DFT results

| compound | case | theory | remark | trap energy above the monoclinic HfO2 valence band, +2/+1 transition [eV] | trap energy above the monoclinic HfO2 valence band, +1/0 transition [eV] |
|---|---|---|---|---|---|
| V_O–2H complex near the interface of m-HfO2(001) on a-SiO2 | m-HfO2 side of interface 1, defect-interface separation 0.7 Å | DFT-HSE06 | one site in one model; a metastable level; this method missed its lab check | 4.98 | 2.48 |